Simulation summary

Crystal, System, Functional, Remark, Result
"hydroxylated α-Al2O3(1-102), with 4.1 terminal OH and 4.1 bridging OH per nm², after adsorbing 6.6 HCl per nm²", in-plane supercell area: 1.22 nm2, r2SCAN+rVV10, "a rebuilt layer, which a real surface needn't reach; the starting surface has a lower form", "mean QTAIM (Bader) atomic charge in the starting surface, surface O subsequently bonded to 1 added H -1.63 e; mean net atomic charge (Bader) after modification, surface O with 1 added H neighbors -1.48 e; initial mean bond distance to back-bonded Al neighbours, intact bonds, for surface O that takes up 1 added H 1.871 Å; mean interatomic distance along intact O–Al back bonds in the modified surface, for surface O binding 1 added H 1.950 Å"
Ge(100)-(2×1):H (one H on each dimer atom) with 1.6 H per nm² replaced by Cl, in-plane supercell area: 1.28 nm2, r2SCAN+rVV10, -, "mean QTAIM (Bader) atomic charge in the starting surface, surface Ge subsequently bonded to 1 added Cl 0.31 e; mean net atomic charge (Bader) after modification, surface Ge with 1 added Cl neighbors 0.46 e; initial mean bond distance to back-bonded Ge neighbors, intact bonds, for surface Ge that takes up 1 added Cl 2.463 Å; mean Ge–Ge back-bond length after modification, intact back bonds of surface Ge bonded to 1 added Cl 2.469 Å"
"Ru(10-10) slab, initially bare, with H surface coverage of 4.4 atoms per square nanometre", in-plane supercell area: 0.92 nm2, r2SCAN+rVV10, its electronic state is in doubt; r2SCAN+rVV10's magnetism here may be an artefact, "mean QTAIM (Bader) atomic charge in the starting surface, surface Ru subsequently bonded to 1 added H -0.04 e; mean net atomic charge (Bader) after modification, surface Ru with 1 added H neighbors 0.07 e; initial mean bond distance to back-bonded Ru neighbors, intact bonds, for surface Ru that takes up 1 added H 2.627 Å; mean Ru–Ru back-bond length after modification, intact back bonds of surface Ru bonded to 1 added H 2.641 Å"
"initially bare Si(111), with adatoms and rest atoms (2×2), after adsorbing 15.6 Cl per nm²", 1.53 nm² cell, r2SCAN+rVV10, "a rebuilt layer, which a real surface needn't reach", "mean QTAIM (Bader) atomic charge in the starting surface, surface Si subsequently bonded to 1 added Cl -0.07 e; initial mean bond distance to back-bonded Si neighbors, intact bonds, for surface Si that takes up 1 added Cl 2.400 Å; mean Si–Si back-bond length after modification, intact back bonds of surface Si bonded to 1 added Cl 2.350 Å"
"initially unmodified, bare monoclinic WO3(001) in which 1.8 O per square nanometre have each given way to 2 F", in-plane supercell area: 1.08 nm2, r2SCAN+rVV10, -, "mean QTAIM (Bader) atomic charge in the starting surface, surface W subsequently bonded to 1 added F 3.12 e; mean net atomic charge (Bader) after modification, surface W with 1 added F neighbors 3.23 e; initial mean bond distance to back-bonded O neighbours, intact bonds, for surface W that takes up 1 added F 1.929 Å; mean interatomic distance along intact W–O back bonds in the modified surface, for surface W binding 1 added F 1.916 Å"
"Nb(110) slab, initially bare, with F surface coverage of 3.3 atoms per square nanometre", in-plane supercell area: 0.92 nm2, r2SCAN+rVV10, -, "mean QTAIM (Bader) atomic charge in the starting surface, surface Nb subsequently bonded to 1 added F -0.10 e; mean net atomic charge (Bader) after modification, surface Nb with 1 added F neighbors 0.15 e; initial mean bond distance to back-bonded Nb neighbors, intact bonds, for surface Nb that takes up 1 added F 2.827 Å; mean Nb–Nb back-bond length after modification, intact back bonds of surface Nb bonded to 1 added F 2.844 Å"
"initially bare GaAs(110), after adsorbing 6.7 HBr per nm²", 1.35 nm² cell, r2SCAN+rVV10, "a rebuilt layer, which a real surface needn't reach", "mean Bader charge before the modification, lifted surface As bonded to 2 H of the added atoms -0.63 e; average Bader charge after modification on lifted surface As bonded to 2 added H 0.23 e; mean intact As–Ga back-bond length prior to modification for a raised surface As atom that binds 2 added H 2.417 Å; avg. As–Ga backbond length, post-modification (intact bonds only, raised surface As with 2 added H attached) 2.447 Å"
"H-covered ZrN(100) at a coverage of 14.3 H atoms/nm², starting from the clean surface", in-plane supercell area: 0.84 nm2, r2SCAN+rVV10, "a rebuilt layer, which a real surface needn't reach", "mean Bader charge before the modification, lifted surface N bonded to 3 H of the added atoms -1.93 e; average Bader charge after modification on lifted surface N bonded to 3 added H -1.19 e"
initially adsorbate-free 4H-SiC(11-20) bearing 3.7 adsorbed HBr per nm², in-plane supercell area: 1.07 nm2, r2SCAN+rVV10, -, "mean QTAIM (Bader) atomic charge in the starting surface, surface C subsequently bonded to 1 added H -2.78 e; mean net atomic charge (Bader) after modification, surface C with 1 added H neighbors -2.24 e; initial mean bond distance to back-bonded Si neighbours, intact bonds, for surface C that takes up 1 added H 1.799 Å; mean interatomic distance along intact C–Si back bonds in the modified surface, for surface C binding 1 added H 1.858 Å"
"tetragonal SrTiO3(001) with SrO termination, initially bare, after uptake of 9.9 HBr/nm²", in-plane supercell area: 1.21 nm2, r2SCAN+rVV10, "a lower structure may exist; a rebuilt layer, which a real surface needn't reach", "mean QTAIM (Bader) atomic charge in the starting surface, surface Sr subsequently bonded to 3 added Br 1.61 e; mean net atomic charge (Bader) after modification, surface Sr with 3 added Br neighbors 1.66 e; initial mean bond distance to back-bonded O neighbours, intact bonds, for surface Sr that takes up 3 added Br 2.699 Å; mean interatomic distance along intact Sr–O back bonds in the modified surface, for surface Sr binding 3 added Br 2.704 Å"
"initially bare Mo(211), after adsorbing 1.0 N per nm²", 0.97 nm² cell, r2SCAN+rVV10, r2SCAN+rVV10's magnetism here may be an artefact, "mean QTAIM (Bader) atomic charge in the starting surface, surface Mo subsequently bonded to 1 added N -0.09 e; mean net atomic charge (Bader) after modification, surface Mo with 1 added N neighbors 0.38 e; initial mean bond distance to back-bonded Mo neighbors, intact bonds, for surface Mo that takes up 1 added N 2.669 Å; mean Mo–Mo back-bond length after modification, intact back bonds of surface Mo bonded to 1 added N 2.733 Å"